Relaxed structures from a DFT study of Mn substituting for Ti at the (131) twin boundary in C54 TiSi2

They can include metastable forms and reference structures, such as a clean host or a free molecule. Learned potentials proposed many of the starting structures, and made any amorphous part.

A periodic cell (MnSi96Ti47, net moment 2 μB), relaxed in r2SCAN with the first 24 atoms held:
144
Lattice="6.2638 7.4844 0 -3.5063 7.4844 0 0 0 27.4326" pbc="T T T"
Ti 1.402 2.964 0.413
Si 0.336 5.353 0.404
Si -0.906 8.06 0.448
Si 3.979 8.061 0.448
Ti 2.78 10.448 0.413
Si 1.715 12.837 0.404
Si 0.205 0.773 0.925
Si 1.583 8.257 0.925
Ti -2.142 5.871 0.962
Ti 2.743 5.87 0.962
Si -1.057 3.393 1.124
Si 0.322 10.877 1.124
Si 1.327 4.375 25.55
Ti 0.109 6.912 25.626
Ti 4.994 6.912 25.626
Si 2.706 11.86 25.55
Si -0.995 9.371 25.68
Si 3.89 9.371 25.68
Si -2.344 6.435 25.895
Si 2.541 6.435 25.895
Si 0.037 1.687 26.008
Si 1.417 9.171 26.008
Ti -1.098 4.062 26.09
Ti 0.281 11.545 26.09
Ti 0.25 6.974 2.624
Ti 5.137 6.975 2.625
Si 1.451 4.504 2.734
Si -0.924 9.433 2.668
Si 3.962 9.432 2.667
Si 2.831 11.987 2.732
Ti 0.149 2.378 3.231
Si -0.997 4.834 3.229
Si 3.889 4.834 3.226
Ti 1.528 9.862 3.23
Si -2.197 7.37 3.293
Si 2.688 7.369 3.291
Ti 2.604 3.523 4.985
Si 1.426 5.998 4.963
Si 0.274 8.525 5.007
Si 5.16 8.523 5.009
Ti 3.984 11.005 4.989
Si 2.807 13.48 4.962
Ti -1.017 6.392 5.537
Ti 3.869 6.387 5.53
Si -2.17 8.865 5.507
Si 2.714 8.859 5.501
Si 0.163 3.91 5.572
Si 1.54 11.39 5.564
Si -1.107 2.508 7.215
Si 0.267 9.992 7.215
Si -2.275 5.047 7.298
Si 2.607 5.052 7.29
Ti -3.436 7.516 7.255
Ti 1.443 7.523 7.259
Ti 1.333 2.913 7.833
Si 0.166 5.396 7.805
Ti 2.71 10.39 7.817
Si 1.542 12.876 7.79
Si -0.997 7.915 7.867
Si 3.886 7.905 7.85
Ti -1.109 4.038 9.521
Si -2.263 6.519 9.518
Si 2.605 6.519 9.511
Ti 0.266 11.527 9.517
Si 0.053 1.554 9.554
Si 1.435 9.047 9.561
Si 3.875 9.403 10.04
Si 1.33 4.431 10.123
Si -1.009 9.406 10.083
Si 2.718 11.915 10.115
Ti 0.167 6.926 10.21
Ti 5.049 6.901 10.154
Si 0.064 3.105 11.815
Ti -2.224 8.038 11.834
Ti 2.676 8.048 11.815
Si 1.421 10.573 11.755
Si -1.129 5.574 11.959
Si 3.759 5.595 11.957
Si 5.115 8.533 12.201
Si 1.35 5.82 12.329
Si 2.724 13.292 12.311
Ti 2.498 3.416 12.414
Ti 3.841 10.899 12.4
Si 0.253 8.582 12.47
Si 2.264 9.467 14.045
Si 1.088 2.021 14.094
Ti -0.01 4.512 14.139
Si 3.597 6.948 14.137
Ti 1.341 11.989 14.114
Si -1.25 7.046 14.155
Si 1.134 6.717 14.708
Ti 4.866 9.102 14.695
Si 2.513 14.203 14.669
Si 2.44 4.019 14.873
Mn 0.004 9.104 14.893
Si 3.792 11.527 14.855
Si -1.215 5.546 16.338
Si -0.067 2.966 16.435
Si 3.674 5.537 16.36
Ti -2.396 7.978 16.379
Ti 2.489 7.989 16.379
Si 1.293 10.438 16.457
Ti 1.225 5.102 16.946
Si 3.752 10.133 16.933
Ti 2.599 12.591 16.935
Si 0.05 7.595 17.042
Si 4.939 7.6 17.022
Si -1.14 10.102 16.987
Si -0.053 1.487 18.69
Ti -1.225 3.961 18.7
Si -2.404 6.436 18.726
Si 2.484 6.44 18.729
Si 1.327 8.982 18.684
Ti 0.154 11.444 18.699
Si 0.047 6.104 19.23
Si 4.93 6.107 19.225
Si 1.217 3.578 19.291
Ti -1.116 8.575 19.266
Ti 3.771 8.583 19.256
Si 2.595 11.064 19.286
Si 2.497 4.982 20.931
Si 3.877 12.466 20.93
Ti 1.319 7.453 20.983
Ti 6.204 7.451 20.982
Si 0.153 9.929 21.015
Si 5.04 9.927 21.014
Si 1.222 2.098 21.523
Ti 0.057 4.584 21.55
Si 2.602 9.585 21.518
Ti 1.436 12.069 21.549
Si -1.122 7.06 21.586
Si 3.763 7.062 21.584
Ti 2.499 3.456 23.244
Si 0.153 8.459 23.248
Si 5.038 8.459 23.247
Ti 3.878 10.938 23.245
Si 1.347 5.942 23.277
Si 2.726 13.427 23.276
Si 0.054 3.069 23.84
Si -1.084 5.584 23.776
Si 3.801 5.586 23.774
Si 1.432 10.554 23.838
Ti -2.284 8.083 23.869
Ti 2.601 8.083 23.867

A periodic cell (MnSi96Ti47, net moment 2.3 μB), relaxed in r2SCAN with the first 24 atoms held:
144
Lattice="6.2638 7.4844 0 -3.5063 7.4844 0 0 0 27.4326" pbc="T T T"
Ti 1.402 2.964 0.413
Si 0.336 5.353 0.404
Si -0.906 8.06 0.448
Si 3.979 8.061 0.448
Ti 2.78 10.448 0.413
Si 1.715 12.837 0.404
Si 0.205 0.773 0.925
Si 1.583 8.257 0.925
Ti -2.142 5.871 0.962
Ti 2.743 5.87 0.962
Si -1.057 3.393 1.124
Si 0.322 10.877 1.124
Si 1.327 4.375 25.55
Ti 0.109 6.912 25.626
Ti 4.994 6.912 25.626
Si 2.706 11.86 25.55
Si -0.995 9.371 25.68
Si 3.89 9.371 25.68
Si -2.344 6.435 25.895
Si 2.541 6.435 25.895
Si 0.037 1.687 26.008
Si 1.417 9.171 26.008
Ti -1.098 4.062 26.09
Ti 0.281 11.545 26.09
Ti 0.251 6.972 2.624
Ti 5.135 6.971 2.621
Si 1.452 4.499 2.732
Si -0.924 9.43 2.667
Si 3.96 9.429 2.665
Si 2.83 11.983 2.729
Ti 0.148 2.373 3.23
Si -0.998 4.83 3.227
Si 3.888 4.83 3.231
Ti 1.527 9.858 3.232
Si -2.198 7.366 3.291
Si 2.688 7.365 3.295
Ti 2.605 3.516 4.991
Si 1.426 5.993 4.966
Si 0.272 8.519 5.011
Si 5.157 8.517 5.004
Ti 3.981 10.998 4.986
Si 2.803 13.472 4.957
Ti -1.019 6.382 5.529
Ti 3.867 6.382 5.539
Si -2.175 8.854 5.5
Si 2.711 8.854 5.507
Si 0.161 3.9 5.562
Si 1.541 11.384 5.569
Si -1.112 2.494 7.204
Ti -3.445 7.505 7.248
Si 0.269 9.983 7.218
Si -2.282 5.034 7.281
Si 2.608 5.04 7.299
Ti 1.444 7.513 7.267
Ti 1.328 2.896 7.832
Si 0.158 5.386 7.786
Ti 2.71 10.38 7.834
Si 1.538 12.865 7.803
Si -1.005 7.905 7.856
Si 3.885 7.902 7.865
Si 0.033 1.536 9.524
Ti -1.115 4.031 9.509
Si -2.278 6.499 9.488
Si 2.618 6.527 9.537
Ti 0.267 11.518 9.536
Si 1.43 9.04 9.578
Si -1.024 9.372 10.037
Si 1.339 4.426 10.097
Ti 0.159 6.903 10.14
Si 3.876 9.383 10.08
Si 2.709 11.913 10.138
Ti 5.055 6.897 10.165
Mn -2.214 8.011 11.669
Si 0.046 3.16 11.757
Si 1.425 10.565 11.83
Si -1.121 5.597 11.931
Ti 2.674 8.067 11.905
Si 3.766 5.595 11.969
Si 0.137 8.509 12.234
Si 1.352 5.821 12.306
Si 5.253 8.523 12.285
Si 2.75 13.335 12.309
Ti 2.461 3.414 12.389
Ti 3.876 10.909 12.369
Si 0.976 1.942 13.957
Ti -0.031 4.505 14.097
Si -1.296 6.972 14.096
Si 2.407 9.6 14.109
Ti 1.349 12.002 14.126
Si 3.623 6.905 14.166
Si 1.131 6.698 14.663
Ti 0.011 9.112 14.719
Ti 4.849 9.089 14.734
Si 2.507 14.168 14.712
Si 2.412 4.051 14.846
Si 3.803 11.546 14.847
Ti -2.393 7.999 16.333
Ti 2.484 7.992 16.346
Si -0.078 2.98 16.425
Si 3.662 5.522 16.371
Si -1.213 5.551 16.351
Si 1.302 10.476 16.459
Si -1.138 10.135 16.945
Ti 1.214 5.107 16.952
Si 0.052 7.596 17.022
Si 4.937 7.596 17.029
Si 3.744 10.135 16.951
Ti 2.603 12.601 16.951
Si -0.052 1.5 18.679
Ti -1.225 3.975 18.695
Si 2.481 6.448 18.726
Si -2.4 6.455 18.723
Si 1.329 8.979 18.686
Ti 0.147 11.449 18.708
Si 0.046 6.118 19.226
Si 4.931 6.113 19.224
Si 1.211 3.585 19.288
Ti -1.112 8.592 19.259
Ti 3.772 8.586 19.261
Si 2.596 11.074 19.287
Si 2.496 4.989 20.93
Si 3.875 12.475 20.929
Ti 1.319 7.459 20.984
Ti 6.202 7.46 20.98
Si 0.156 9.933 21.017
Si 5.041 9.935 21.01
Si 1.225 2.105 21.519
Si 2.604 9.589 21.518
Ti 0.056 4.591 21.55
Si -1.122 7.068 21.584
Si 3.763 7.067 21.585
Ti 1.436 12.074 21.551
Ti 2.499 3.458 23.245
Si 0.153 8.462 23.249
Si 5.038 8.464 23.246
Ti 3.878 10.944 23.243
Si 1.348 5.946 23.276
Si 2.727 13.432 23.275
Si 0.053 3.073 23.838
Si -1.084 5.589 23.774
Si 3.801 5.588 23.774
Si 1.433 10.557 23.838
Ti -2.284 8.086 23.867
Ti 2.602 8.085 23.867

A periodic cell (MnSi96Ti47, net moment 1.6 μB), relaxed in r2SCAN with the first 24 atoms held:
144
Lattice="6.2638 7.4844 0 -3.5063 7.4844 0 0 0 27.4326" pbc="T T T"
Ti 1.402 2.964 0.413
Si 0.336 5.353 0.404
Si -0.906 8.06 0.448
Si 3.979 8.061 0.448
Ti 2.78 10.448 0.413
Si 1.715 12.837 0.404
Si 0.205 0.773 0.925
Si 1.583 8.257 0.925
Ti -2.142 5.871 0.962
Ti 2.743 5.87 0.962
Si -1.057 3.393 1.124
Si 0.322 10.877 1.124
Si 1.327 4.375 25.55
Ti 0.109 6.912 25.626
Ti 4.994 6.912 25.626
Si 2.706 11.86 25.55
Si -0.995 9.371 25.68
Si 3.89 9.371 25.68
Si -2.344 6.435 25.895
Si 2.541 6.435 25.895
Si 0.037 1.687 26.008
Si 1.417 9.171 26.008
Ti -1.098 4.062 26.09
Ti 0.281 11.545 26.09
Ti 0.244 6.971 2.628
Ti 5.129 6.971 2.626
Si 1.445 4.499 2.735
Si -0.931 9.429 2.668
Si 3.954 9.429 2.668
Si 2.823 11.982 2.733
Ti 0.14 2.371 3.24
Si -1.006 4.828 3.235
Si 3.879 4.828 3.235
Ti 1.519 9.855 3.24
Si -2.205 7.364 3.3
Si 2.681 7.364 3.301
Ti 2.59 3.513 4.997
Si 1.411 5.988 4.972
Si 0.258 8.515 5.018
Si 5.142 8.514 5.017
Ti 3.967 10.996 4.995
Si 2.789 13.472 4.97
Ti -1.034 6.376 5.546
Ti 3.852 6.376 5.549
Si -2.19 8.849 5.514
Si 2.694 8.848 5.517
Si 0.146 3.897 5.578
Si 1.527 11.381 5.58
Si -1.136 2.491 7.219
Si 0.246 9.977 7.226
Si -2.303 5.032 7.307
Si 2.584 5.034 7.31
Ti -3.462 7.504 7.274
Ti 1.424 7.509 7.284
Ti 1.305 2.889 7.841
Si 0.137 5.375 7.806
Ti 2.684 10.373 7.849
Si 1.512 12.859 7.81
Si -1.023 7.899 7.874
Si 3.866 7.895 7.88
Ti -1.138 4.023 9.539
Si -2.296 6.502 9.538
Si 0.013 1.528 9.562
Si 2.596 6.508 9.552
Si 1.394 9.024 9.584
Ti 0.247 11.513 9.555
Si 1.307 4.409 10.121
Si -1.064 9.378 10.065
Si 3.824 9.371 10.072
Si 2.693 11.898 10.136
Ti 0.144 6.882 10.154
Ti 5.028 6.873 10.172
Si 0.046 3.118 11.836
Ti -2.254 8.052 11.926
Si 1.426 10.61 11.889
Si -1.138 5.603 11.967
Si 3.75 5.59 11.982
Ti 2.64 8.07 11.97
Si 0.195 8.539 12.171
Si 5.093 8.551 12.173
Si 1.335 5.792 12.29
Si 2.705 13.271 12.288
Ti 2.465 3.417 12.369
Ti 3.863 10.915 12.363
Si 1.032 2.139 14.119
Ti -0.019 4.536 14.122
Si 2.407 9.693 14.149
Mn 1.374 12.084 14.11
Si -1.229 6.9 14.159
Si 3.667 6.904 14.165
Si 1.174 6.725 14.621
Si 2.549 14.188 14.627
Ti 0.01 9.103 14.66
Ti 4.878 9.102 14.668
Si 2.494 4.106 14.822
Si 3.789 11.624 14.831
Ti -2.37 7.997 16.33
Ti 2.52 8.003 16.317
Si -0.062 2.989 16.428
Si -1.189 5.544 16.377
Si 3.712 5.549 16.402
Si 1.318 10.465 16.462
Ti 1.265 5.12 16.917
Si -1.12 10.151 16.908
Si 3.76 10.159 16.914
Si 0.081 7.611 16.998
Si 4.969 7.614 16.996
Ti 2.629 12.598 16.964
Si -0.03 1.508 18.667
Ti -1.213 3.975 18.687
Si -2.381 6.461 18.722
Si 2.502 6.457 18.716
Si 1.349 8.988 18.664
Ti 0.17 11.46 18.686
Si 0.067 6.118 19.208
Si 4.952 6.121 19.22
Ti -1.093 8.597 19.237
Ti 3.792 8.596 19.239
Si 1.233 3.594 19.278
Si 2.613 11.076 19.282
Si 2.51 4.996 20.919
Si 3.889 12.478 20.923
Ti 1.33 7.463 20.97
Ti 6.215 7.466 20.973
Si 0.169 9.937 21.002
Si 5.052 9.938 21.005
Si 1.237 2.111 21.505
Ti 0.07 4.595 21.54
Si 2.614 9.591 21.51
Ti 1.449 12.078 21.54
Si -1.109 7.073 21.575
Si 3.775 7.072 21.577
Ti 2.505 3.462 23.237
Si 0.161 8.465 23.242
Si 5.045 8.466 23.243
Ti 3.884 10.946 23.238
Si 1.353 5.948 23.272
Si 2.733 13.433 23.271
Si 0.06 3.075 23.833
Si -1.079 5.591 23.769
Si 3.807 5.59 23.769
Si 1.438 10.558 23.834
Ti -2.277 8.088 23.862
Ti 2.608 8.086 23.863

A periodic cell (MnSi96Ti47, net moment 2.1 μB), relaxed in r2SCAN with the first 24 atoms held:
144
Lattice="6.2638 7.4844 0 -3.5063 7.4844 0 0 0 27.4326" pbc="T T T"
Ti 1.402 2.964 0.413
Si 0.336 5.353 0.404
Si -0.906 8.06 0.448
Si 3.979 8.061 0.448
Ti 2.78 10.448 0.413
Si 1.715 12.837 0.404
Si 0.205 0.773 0.925
Si 1.583 8.257 0.925
Ti -2.142 5.871 0.962
Ti 2.743 5.87 0.962
Si -1.057 3.393 1.124
Si 0.322 10.877 1.124
Si 1.327 4.375 25.55
Ti 0.109 6.912 25.626
Ti 4.994 6.912 25.626
Si 2.706 11.86 25.55
Si -0.995 9.371 25.68
Si 3.89 9.371 25.68
Si -2.344 6.435 25.895
Si 2.541 6.435 25.895
Si 0.037 1.687 26.008
Si 1.417 9.171 26.008
Ti -1.098 4.062 26.09
Ti 0.281 11.545 26.09
Ti 0.244 6.97 2.627
Ti 5.129 6.971 2.628
Si 1.444 4.498 2.735
Si -0.931 9.428 2.667
Si 3.954 9.428 2.669
Si 2.822 11.983 2.734
Ti 0.14 2.37 3.239
Si -1.007 4.826 3.233
Si 3.878 4.827 3.234
Ti 1.519 9.855 3.239
Si -2.204 7.362 3.3
Si 2.681 7.363 3.3
Ti 2.59 3.51 4.995
Si 1.411 5.985 4.971
Si 0.257 8.513 5.016
Si 5.142 8.515 5.019
Ti 3.968 10.994 4.996
Si 2.791 13.47 4.972
Ti -1.033 6.376 5.55
Ti 3.851 6.375 5.548
Si -2.19 8.847 5.516
Si 2.693 8.846 5.515
Si 0.147 3.894 5.578
Si 1.526 11.377 5.576
Si -1.135 2.494 7.221
Si 0.245 9.974 7.219
Si -2.299 5.025 7.309
Si 2.587 5.027 7.303
Ti -3.463 7.505 7.278
Ti 1.421 7.502 7.278
Ti 1.306 2.884 7.848
Si 0.14 5.366 7.812
Si 1.52 12.858 7.809
Si -1.023 7.897 7.877
Si 3.863 7.901 7.877
Ti 2.68 10.37 7.851
Si -2.298 6.498 9.537
Si 2.59 6.5 9.542
Ti 0.245 11.499 9.54
Si 0.009 1.534 9.591
Ti -1.122 4.019 9.561
Si 1.381 9.029 9.594
Si 1.318 4.406 10.112
Ti 0.143 6.868 10.15
Ti 5.024 6.867 10.149
Si -1.069 9.368 10.061
Si 3.814 9.364 10.067
Si 2.686 11.887 10.14
Si 0.088 3.087 11.864
Ti 2.592 8.047 11.942
Ti -2.28 8.065 11.94
Si 1.378 10.576 11.876
Si -1.144 5.606 11.974
Si 3.74 5.591 11.98
Si 5.054 8.523 12.146
Si 0.157 8.506 12.155
Mn 2.477 3.486 12.312
Si 1.328 5.778 12.281
Si 2.706 13.271 12.277
Ti 3.851 10.918 12.371
Si 1.102 2.187 14.106
Ti -0.016 4.539 14.13
Si 2.462 9.648 14.142
Ti 1.378 12.024 14.132
Si -1.194 6.925 14.177
Si 3.69 6.913 14.17
Si 1.199 6.737 14.607
Ti 0.047 9.143 14.616
Ti 4.949 9.124 14.632
Si 2.58 14.217 14.609
Si 2.452 4.113 14.783
Si 3.834 11.608 14.827
Ti -2.363 8.009 16.332
Ti 2.525 8.006 16.329
Si -0.051 2.997 16.442
Si -1.184 5.557 16.385
Si 3.694 5.552 16.377
Si 1.326 10.475 16.441
Ti 1.251 5.13 16.935
Si 3.775 10.148 16.926
Si -1.112 10.157 16.923
Ti 2.624 12.611 16.933
Si 0.085 7.63 16.991
Si 4.969 7.619 16.997
Si -0.03 1.507 18.666
Ti -1.205 3.98 18.69
Si -2.385 6.461 18.721
Si 2.502 6.463 18.718
Si 1.352 8.99 18.669
Ti 0.173 11.463 18.69
Si 0.065 6.128 19.208
Si 4.947 6.127 19.211
Ti -1.091 8.601 19.238
Ti 3.795 8.599 19.242
Si 1.237 3.595 19.273
Si 2.615 11.079 19.275
Si 2.511 4.996 20.92
Si 3.89 12.482 20.921
Ti 1.332 7.467 20.972
Ti 6.216 7.468 20.972
Si 0.168 9.941 21.004
Si 5.054 9.942 21.005
Si 1.237 2.112 21.506
Ti 0.071 4.599 21.538
Si 2.617 9.596 21.506
Ti 1.45 12.081 21.539
Si -1.11 7.077 21.573
Si 3.776 7.074 21.576
Ti 2.506 3.463 23.237
Si 0.161 8.467 23.241
Si 5.046 8.467 23.241
Ti 3.885 10.946 23.239
Si 1.355 5.951 23.269
Si 2.734 13.434 23.27
Si 0.061 3.075 23.833
Si -1.077 5.591 23.769
Si 3.807 5.591 23.769
Si 1.439 10.559 23.833
Ti -2.276 8.088 23.864
Ti 2.609 8.088 23.863

A periodic cell (MnSi96Ti47, net moment 2 μB), relaxed in r2SCAN with the first 24 atoms held:
144
Lattice="6.2638 7.4844 0 -3.5063 7.4844 0 0 0 27.4326" pbc="T T T"
Ti 1.402 2.964 0.413
Si 0.336 5.353 0.404
Si -0.906 8.06 0.448
Si 3.979 8.061 0.448
Ti 2.78 10.448 0.413
Si 1.715 12.837 0.404
Si 0.205 0.773 0.925
Si 1.583 8.257 0.925
Ti -2.142 5.871 0.962
Ti 2.743 5.87 0.962
Si -1.057 3.393 1.124
Si 0.322 10.877 1.124
Si 1.327 4.375 25.55
Ti 0.109 6.912 25.626
Ti 4.994 6.912 25.626
Si 2.706 11.86 25.55
Si -0.995 9.371 25.68
Si 3.89 9.371 25.68
Si -2.344 6.435 25.895
Si 2.541 6.435 25.895
Si 0.037 1.687 26.008
Si 1.417 9.171 26.008
Ti -1.098 4.062 26.09
Ti 0.281 11.545 26.09
Ti 0.244 6.969 2.628
Ti 5.129 6.969 2.628
Si 1.445 4.499 2.736
Si -0.93 9.428 2.667
Si 3.954 9.426 2.666
Si 2.823 11.979 2.731
Ti 0.14 2.371 3.242
Si -1.006 4.826 3.236
Si 3.88 4.825 3.235
Ti 1.52 9.854 3.241
Si -2.203 7.361 3.299
Si 2.681 7.362 3.299
Ti 2.589 3.509 4.995
Si 1.411 5.985 4.97
Si 0.259 8.509 5.017
Si 5.146 8.508 5.014
Ti 3.969 10.99 4.995
Si 2.791 13.467 4.966
Ti 3.853 6.371 5.549
Si -2.187 8.848 5.517
Si 2.695 8.841 5.514
Si 0.148 3.896 5.581
Ti -1.036 6.374 5.553
Si 1.525 11.378 5.575
Si -1.133 2.488 7.223
Si 0.239 9.973 7.21
Si -2.308 5.037 7.314
Si 2.578 5.034 7.319
Ti -3.461 7.493 7.268
Ti 1.435 7.501 7.289
Si 0.134 5.366 7.811
Ti 2.686 10.365 7.844
Si 1.514 12.844 7.792
Ti 1.299 2.88 7.856
Si -1.026 7.898 7.886
Si 3.87 7.895 7.862
Ti -1.159 4.009 9.54
Si -2.337 6.496 9.526
Si 2.623 6.492 9.531
Ti 0.233 11.5 9.53
Si -0.023 1.496 9.591
Si 1.38 9.008 9.565
Si 1.299 4.413 10.134
Ti 0.137 6.878 10.149
Mn 5.023 6.872 10.146
Si -1.083 9.363 10.063
Si 3.785 9.395 10.071
Si 2.674 11.884 10.122
Si 0.035 3.074 11.859
Si 3.752 5.635 11.931
Ti 2.611 8.074 11.941
Si 1.412 10.596 11.852
Si -1.146 5.613 11.961
Ti -2.262 8.071 11.95
Si 5.066 8.469 12.102
Si 0.185 8.526 12.159
Si 1.332 5.8 12.269
Si 2.714 13.311 12.279
Ti 2.469 3.444 12.352
Ti 3.84 10.926 12.358
Si 1.081 2.159 14.139
Ti -0.017 4.54 14.124
Si 2.449 9.638 14.131
Ti 1.368 12.038 14.096
Si -1.202 6.926 14.173
Si 3.684 6.927 14.156
Si 1.197 6.733 14.612
Ti 4.93 9.124 14.623
Si 2.568 14.215 14.637
Ti 0.046 9.121 14.65
Si 2.453 4.128 14.816
Si 3.82 11.612 14.819
Ti -2.36 8.014 16.332
Ti 2.523 8.013 16.331
Si -0.058 2.999 16.432
Si -1.188 5.553 16.377
Si 3.701 5.553 16.378
Si 1.324 10.486 16.435
Ti 1.248 5.128 16.932
Si -1.112 10.158 16.927
Si 3.775 10.154 16.925
Ti 2.627 12.609 16.945
Si 0.087 7.62 16.996
Si 4.972 7.622 16.992
Si -0.028 1.509 18.668
Ti -1.209 3.981 18.692
Si -2.383 6.465 18.72
Si 2.501 6.465 18.717
Si 1.349 8.994 18.668
Ti 0.172 11.468 18.693
Si 0.064 6.127 19.211
Si 4.949 6.13 19.211
Ti -1.09 8.603 19.24
Ti 3.794 8.604 19.237
Si 1.235 3.598 19.274
Si 2.613 11.082 19.275
Si 2.51 4.999 20.92
Si 3.889 12.482 20.921
Ti 1.33 7.468 20.973
Ti 6.215 7.469 20.973
Si 0.168 9.943 21.005
Si 5.052 9.942 21.005
Si 1.237 2.113 21.506
Ti 0.07 4.599 21.54
Si 2.615 9.597 21.508
Ti 1.449 12.084 21.54
Si -1.11 7.076 21.575
Si 3.775 7.077 21.575
Ti 2.506 3.464 23.237
Si 0.16 8.468 23.241
Si 5.045 8.469 23.241
Ti 3.884 10.948 23.237
Si 1.354 5.951 23.271
Si 2.733 13.436 23.27
Si 0.06 3.076 23.833
Si -1.078 5.592 23.769
Si 3.807 5.593 23.769
Si 1.439 10.56 23.834
Ti -2.277 8.089 23.863
Ti 2.608 8.089 23.863

A periodic cell (MnSi96Ti47, net moment 1.8 μB), relaxed in r2SCAN with the first 24 atoms held:
144
Lattice="6.2638 7.4844 0 -3.5063 7.4844 0 0 0 27.4326" pbc="T T T"
Ti 1.402 2.964 0.413
Si 0.336 5.353 0.404
Si -0.906 8.06 0.448
Si 3.979 8.061 0.448
Ti 2.78 10.448 0.413
Si 1.715 12.837 0.404
Si 0.205 0.773 0.925
Si 1.583 8.257 0.925
Ti -2.142 5.871 0.962
Ti 2.743 5.87 0.962
Si -1.057 3.393 1.124
Si 0.322 10.877 1.124
Si 1.327 4.375 25.55
Ti 0.109 6.912 25.626
Ti 4.994 6.912 25.626
Si 2.706 11.86 25.55
Si -0.995 9.371 25.68
Si 3.89 9.371 25.68
Si -2.344 6.435 25.895
Si 2.541 6.435 25.895
Si 0.037 1.687 26.008
Si 1.417 9.171 26.008
Ti -1.098 4.062 26.09
Ti 0.281 11.545 26.09
Ti 0.243 6.973 2.626
Ti 5.128 6.973 2.625
Si 1.444 4.5 2.734
Si -0.931 9.431 2.668
Si 3.954 9.431 2.668
Si 2.823 11.985 2.733
Ti 0.14 2.374 3.238
Si -1.006 4.829 3.233
Si 3.879 4.83 3.235
Ti 1.519 9.858 3.239
Si -2.205 7.366 3.299
Si 2.68 7.367 3.3
Ti 2.589 3.516 4.995
Si 1.411 5.991 4.971
Si 0.257 8.519 5.018
Si 5.141 8.519 5.016
Ti 3.967 11 4.994
Si 2.788 13.475 4.97
Ti -1.034 6.38 5.543
Ti 3.851 6.381 5.548
Si -2.191 8.852 5.511
Si 2.694 8.854 5.516
Si 0.146 3.9 5.575
Si 1.525 11.385 5.58
Si -1.137 2.497 7.219
Si 0.245 9.982 7.222
Si -2.302 5.038 7.304
Si 2.584 5.037 7.308
Ti -3.464 7.512 7.273
Ti 1.422 7.511 7.276
Ti 1.303 2.895 7.839
Si 0.136 5.379 7.803
Ti 2.684 10.382 7.849
Si 1.515 12.865 7.814
Si -1.024 7.903 7.873
Si 3.862 7.906 7.881
Ti -1.14 4.029 9.537
Si -2.301 6.506 9.539
Si 2.589 6.509 9.542
Ti 0.244 11.512 9.548
Si 0.01 1.54 9.566
Si 1.392 9.025 9.573
Si 1.306 4.408 10.121
Ti 0.135 6.886 10.148
Si -1.064 9.382 10.062
Si 3.823 9.383 10.081
Si 2.688 11.902 10.145
Ti 5.024 6.889 10.169
Si 0.038 3.114 11.865
Ti -2.262 8.074 11.922
Ti 2.621 8.058 11.95
Si 1.421 10.59 11.875
Si -1.145 5.626 11.985
Si 3.744 5.61 11.987
Si 0.185 8.528 12.174
Si 5.074 8.541 12.199
Si 1.322 5.796 12.25
Si 2.708 13.294 12.308
Ti 2.466 3.437 12.384
Ti 3.849 10.925 12.399
Ti -0.014 4.566 14.136
Si 1.044 2.167 14.155
Si -1.21 6.929 14.195
Si 3.688 6.923 14.2
Si 2.436 9.648 14.154
Ti 1.343 12.029 14.164
Si 1.206 6.819 14.502
Ti 0.016 9.147 14.676
Ti 4.907 9.127 14.696
Si 2.572 14.22 14.658
Si 2.414 4.137 14.857
Si 3.83 11.608 14.86
Ti 2.524 8.012 16.335
Si -1.131 5.549 16.394
Si 3.666 5.562 16.397
Ti -2.344 8.023 16.361
Si -0.039 3.036 16.474
Si 1.324 10.496 16.461
Si 3.778 10.163 16.945
Mn 1.261 5.103 16.988
Si 0.095 7.639 16.994
Si 4.974 7.613 17.019
Si -1.101 10.156 16.954
Ti 2.629 12.611 16.956
Si -0.03 1.517 18.672
Ti -1.202 3.971 18.712
Si 2.485 6.43 18.707
Si -2.379 6.455 18.727
Si 1.355 8.985 18.685
Ti 0.173 11.463 18.713
Si 0.053 6.115 19.224
Si 4.946 6.127 19.211
Ti -1.087 8.591 19.24
Ti 3.79 8.591 19.236
Si 1.239 3.583 19.297
Si 2.619 11.079 19.283
Si 2.511 5.001 20.918
Si 3.887 12.475 20.931
Ti 1.332 7.455 20.956
Ti 6.218 7.459 20.981
Si 0.166 9.934 21.013
Si 5.049 9.93 21.011
Si 1.238 2.103 21.511
Ti 0.07 4.59 21.541
Si 2.615 9.587 21.511
Ti 1.447 12.078 21.537
Si -1.105 7.07 21.578
Si 3.775 7.07 21.576
Ti 2.506 3.459 23.238
Si 0.161 8.461 23.244
Si 5.045 8.462 23.246
Ti 3.885 10.942 23.238
Si 1.351 5.949 23.271
Si 2.733 13.429 23.274
Si 0.061 3.071 23.834
Si -1.08 5.587 23.771
Si 3.806 5.59 23.768
Si 1.439 10.558 23.834
Ti -2.276 8.085 23.862
Ti 2.609 8.084 23.864
